{"formula": "HfGeZrTiO8", "sg": "Pm", "xc": "HSE", "remark": "doubtful: it includes the strain energy of another functional's geometry", "Hf2ZrTiO8–Ge2ZrTiO8 mixing energy (P2/m endmembers as reference) [meV per atom]": 11.52}